CuAu-ordered Ga2AsSb (P-4m2), fixed Al2AsSb cell by DFT-PBEsol (remark: doubtful) → bulk modulus B0 57 GPa
CsSnBr3 (Pm-3m), fixed CsSnI3 cell by PET-OMat-S (machine-learned potential) → bulk modulus B0 7 GPa
KLaZr2O6 (Pmm2) by SevenNet-0 (machine-learned potential) → bulk modulus B0 127 GPa
Sn3Ge3N8 (R3) by PET-MAD-S 1.6 (machine-learned potential) → bulk modulus B0 150 GPa
Sr2MnBiO6 (Fm-3m) by PET-OMat-S (machine-learned potential) → bulk modulus B0 127 GPa
CuZn4O5 (I-4m2) by SevenNet-0 (machine-learned potential) → bulk modulus B0 131 GPa
Fe2CoCu (I4/mmm) by EAM (force field) → bulk modulus B0 131 GPa
Nb2AsP (Imm2) by PET-OMAD-S (machine-learned potential) → bulk modulus B0 167 GPa
TiSiC2 (P3m1) by MACE-MPA-0 (machine-learned potential) → bulk modulus B0 176 GPa
In6P3As2Sb (P-4m2) by PET-OMAD-S (machine-learned potential) → bulk modulus B0 55 GPa
Sc3GaN4 (R-3m), fixed Sc3InN4 cell by PET-OMat-S (machine-learned potential) → bulk modulus B0 145 GPa
Fe3Si (Pm-3m) by PET-OMat-S (machine-learned potential) → bulk modulus B0 185 GPa
GaSb-I by DFT-PBEsol → bulk modulus B0 52 GPa [measured: bulk modulus = 56.4 GPa]
WCoNi2Si8 (P2/m) by SevenNet-l3i5 (machine-learned potential) → bulk modulus B0 144 GPa
Ag3In2CoO6 (C2/m) by PET-OMAD-S (machine-learned potential) → bulk modulus B0 133 GPa
MgZrN2 (R-3m) by DFT-PBEsol → bulk modulus B0 188 GPa
Ge3C (P-3m1) by PET-OMat-S (machine-learned potential) → bulk modulus B0 69 GPa
Ag (Fm-3m) by r²SCAN+rVV10 → bulk modulus B0 113 GPa [measured: bulk modulus = 101 GPa (fcc, 298 K)]
GaNbO4 (P21/c) by SevenNet-l3i5 (machine-learned potential) → bulk modulus B0 223 GPa
MoRu3 (Pm-3m) by r²SCAN+rVV10 → bulk modulus B0 327 GPa
L12 Ni3Al by EAM (force field) → bulk modulus B0 114 GPa [measured: bulk modulus = 173.9 GPa (L1_2)]
MnNi4 (I4/mmm) by MEAM (force field) → bulk modulus B0 175 GPa
Fe6CoNi (Amm2) by EAM (force field) → bulk modulus B0 169 GPa
WMo2N3 (C2/m) by MACE-MPA-0 (machine-learned potential) → bulk modulus B0 431 GPa
Sc2Ni2SnTe (R3m) by DFT-PBEsol → bulk modulus B0 107 GPa
RuNi3Si8 (Cmmm) by PET-OMat-S (machine-learned potential) → bulk modulus B0 158 GPa
MgCuSSe (Pmm2) by PET-OMat-S (machine-learned potential) → bulk modulus B0 60 GPa
perovskite KTaO3 by DFT (r2SCAN) → bulk modulus B0 209 GPa [measured: bulk modulus = 235 GPa (cubic perovskite, adiabatic)]
HfC (Fm-3m), fixed TiC cell by PET-OMat-S (machine-learned potential) → bulk modulus B0 521 GPa [measured: unstrained HfC (rock salt, Fm-3m): bulk modulus = 243 GPa (single crystal, from measured single-crystal elastic constants)]
Si3CO8 (P1) by MACE-MPA-0 (machine-learned potential) → bulk modulus B0 46 GPa
BaAl4Si3 (P4/mmm) by DFT-PBE → bulk modulus B0 45 GPa
TiV3O6 (R3) by PET-OMat-S (machine-learned potential) → bulk modulus B0 188 GPa